Within PBEsol, for the best-conducting or the mean polarisation, CaF2-type cobalt disilicide (wavelength: 633, thickness: 10) (remark: above a zero of ε1 at 1.78 eV that is too damped to count) is found to have an energy of the first plasmon for the polarisation of highest conductivity or averaged over polarisations of 20.19 eV.
Within r²SCAN, for the best-conducting or the mean polarisation, AsSc4Se2 (Cmcm) (remark: above a zero of ε1 at 0.52 eV that is too damped to count) is found to have an energy of the first plasmon for the polarisation of highest conductivity or averaged over polarisations of 17.41 eV.